According to HSE06, the (11$\bar{2}$0) facet of BaNiF$_{6}$ (barium hexafluoronickelate(IV)) (R$\bar{3}$m, rhombohedral) (t$_{film}$ = 3.7 Å) has an E$_{vac}$ − E$_{CBM}$ of 5.98 eV.
According to r²SCAN+rVV10, the (110) facet of cubic boron phosphide (t$_{film}$ = 19.2 Å) has an E$_{vac}$ − E$_{CBM}$ of 5.10 eV.
According to HSE06+D3(BJ), a sheet of SbVS4 (C2/m) (1 layer) (remark: doubtful) has an E$_{vac}$ − E$_{CBM}$ of 6.44 eV.
At the PBEsol level, the (010) surface of Cs2TlSb (Imm2) (9.4 Å film) shows an E$_{vac}$ − E$_{CBM}$ of 2.09 eV.
At the PBEsol level, the (100) facet of ordered Sr$_{0.2}$Ca$_{0.8}$S (C2/m, monoclinic) (t$_{film}$ = 11.6 Å) shows an E$_{vac}$ − E$_{CBM}$ of 3.00 eV.
At the HSE06 level, a 2D sheet of ordered GeS$_{0.25}$Se$_{0.75}$ (Cmc2$_{1}$, orthorhombic) (1 layer thick) shows an E$_{vac}$ − E$_{CBM}$ of 3.19 eV.
According to HSE06+D3(BJ), a 2D sheet of ordered GaTe$_{0.5}$S$_{0.5}$ (P6$_{3}$mc, hexagonal) (1 layer thick) (remark: doubtful) has an E$_{vac}$ − E$_{CBM}$ of 3.51 eV.
At the r2SCAN level, the (100) surface of LaBiO2Te (I4mm) (4.0 Å film) shows an E$_{vac}$ − E$_{CBM}$ of 2.67 eV.